DFT results

OH-terminated amorphous SiO₂ (4.1 OH nm⁻²), trimethylaluminium adsorbed on a full inhibitor layer of bis(dimethylamino)dimethylsilane (bound by SiMe2(NMe2)2 + H* → SiC4H12N* + C2H7N; 2.1 per nm²), 1.45 nm² supercell by transition-state theory on HSE06-D3(BJ)//r2SCAN+rVV10 (remark: not checked against measurements; one patch of a glass that a learned potential made; the slab has a lower form; with estimated vibrations) => activation energy of non-dissociative desorption at 250 °C (Arrhenius) 1.18 eV, decadic logarithm of the molecular desorption rate constant in s⁻¹ at 150 °C 4.8, decadic logarithm of the molecular desorption rate constant in s⁻¹ at 250 °C 7.5, decadic logarithm of the molecular desorption rate constant in s⁻¹ at 350 °C 9.3